DFT results

* AlGdF6 in Fm-3m: PET-OMat corrected by r2SCAN, by classical dynamics average linear CTE (300–800 K) 1.7 10⁻⁶/K